At the r2SCAN level, K<sub>3</sub>DyOs<sub>2</sub>O<sub>9</sub> (potassium dysprosium osmium oxide) (P-3m1) shows an abs(m<sub>s</sub>) on Os (SOC, no 4f moments) of 0.31 Bohr magnetons.